First-principles data

Pb3SnTi2O9 (Pmm2) by HSE03 → calculated band gap 2.9 eV
InGaSe3 (C2/m) by DFT-PBEsol → calculated band gap 0.0 eV
Ge2SiN4 (Imma), applied [001]–[100] shear of +5.4% by DFT-PBEsol → calculated band gap 2.0 eV
PdNiSi2 (Pmm2) by DFT (LDA) → calculated band gap 0.0 eV
Hf2ZrNbN4 (Cmmm), under uniaxial strain of -1.5% in the [001] direction by DFT (r2SCAN) → calculated band gap 0.0 eV
Li6AsO5Cl (F-43m), +2.25% biaxial strain parallel to (001) by DFT-PBE → calculated band gap 3.7 eV
TiSn2Si3O12 (P2), +2% biaxial strain in the (100) plane by DFT-PBEsol → calculated band gap 3.4 eV
cubic CdS (F-43m), under uniaxial strain of +2% in the [111] direction by GW (G0W0@LDA) → calculated band gap 2.0 eV; vs experiment: unstrained CdS (sphalerite, F-43m): band gap 2.4 eV
BaSrHf2O6 (P4/mmm) by DFT (r2SCAN) → calculated band gap 4.2 eV
MoCl3, two-dimensional crystal, biaxially strained in plane by +3.6% by rSCAN → calculated band gap 0.6 eV
SnGeSi2O8 (P2/m), (001) biaxial strain, ε_∥ = +2.4%, ε_⊥ = 0 by DFT (r2SCAN) → calculated band gap 2.2 eV
Rb2Mg8YLuSb8 (C2/m), -1% biaxial strain parallel to (001) by r²SCAN0 → calculated band gap 1.6 eV
K3TaNb2O9 (Amm2), +4.5% biaxial strain in the (100) plane, other dimensions held by PBE0@PBE → calculated band gap 5.1 eV
HgMg2SeTe2 (P3m1), +1.2% biaxial strain in the (0001) plane by DFT (r2SCAN) → calculated band gap 0.9 eV
BaPCl (Cc), -3% biaxial strain parallel to (001) by HSE06@PBE → calculated band gap 1.6 eV
GaAsSe2Te, two-dimensional crystal by hybrid DFT (HSE06) → calculated band gap 0.6 eV